Cs8Zn11GeS16 (P1, triclinic) by r2SCAN meta-GGA => E_form -1.11 eV per atom
4H-GaAs (P63mc), (10-16) surface by r2SCAN meta-GGA => surface energy per unit area 0.81 J/m² [experiment: GaAs (zinc-blende, F-43m): surface energy 0.86 J/m² ((110) face)]
AgZnF7 (Imma, orthorhombic) by r2SCAN+rVV10 => density 4.12 g cm⁻³, E_compound − E_competing phases 18 meV/atom, cohesive energy per atom 2.61 eV per atom
Cs4Li3MgSbTe3 (C2/m, monoclinic) by HSE06 hybrid DFT => calculated electronic band gap 2.25 eV
monoclinic CoSb2 (P21/c) by r2SCAN meta-GGA => shear modulus 69 GPa, Young's modulus 171 GPa
Re2CoOs (Cmcm, orthorhombic) by r2SCAN meta-GGA => mean atomic volume 13.3 Å^3/atom
RbSnSb (P63mc, hexagonal) by DD-r2SCANH with spin-orbit coupling => calculated electronic band gap 0.74 eV
ScIn5GaAl5TeS17 (P1, triclinic) by G0W0@r2SCAN => calculated difference between the direct and fundamental G0W0 band gaps without excitonic effects 0.02 eV
(H3O)2(N2O5)(NO3)2 (P-1, triclinic) by r2SCAN+rVV10 => mean atomic volume 10.7 Å^3/atom
Ba2Nd2Fe4O11 (Cmmm), (110) surface by r2SCAN+U (remark: 4f levels left out) => ionization potential 3.96 eV
Hf2V3N5 (30-1) surface (C2/m, monoclinic) by r2SCAN meta-GGA => work function Φ 2.76 eV
Na2SO4 (P6222, hexagonal) by r2SCAN+rVV10 => density 2.62 g cm⁻³, E_compound − E_competing phases 51 meV/atom, cohesive energy per atom 4.34 eV per atom [experiment: Na2SO4 (Fddd): cohesive energy 2877.2 kJ/mol (enthalpy of atomisation at 298.15 K); Na2SO4 (thenardite, Fddd): density 2.7 g/cm³ (specific gravity)]
Ni5Al6O8(AsO4)4 (C2/m, monoclinic) by r2SCAN+U => E_form -2.15 eV per atom
Hg3Cd8MoTe8Se4 (130) surface (Cm, monoclinic) by r2SCAN+rVV10 => surface energy per unit area 0.33 J/m²
NdCu3Ni4O12 (Im-3, cubic) by r2SCAN meta-GGA (remark: 4f moments left out) => maximum local moment m_max 0.92 Bohr magnetons, magnetization 0.25 T, modulus of the electron spin polarization P(E_F) 100 %, magnetic energy difference ΔE = E_other − E_FM (lowest-energy other order) 19 meV per magnetic atom
VAl4 (P21/m, monoclinic) by r2SCAN meta-GGA => weighted surface energy of the Wulff shape 1.22 J/m², Wulff area ratio A_{hkl}/A_total for the dominant form 40 %, Wulff shape flatness 1.59, elongation of the Wulff polyhedron 1.04, sphericity (Wulff construction) 0.84, ΔE_f (5 nm particle) -0.078 eV per atom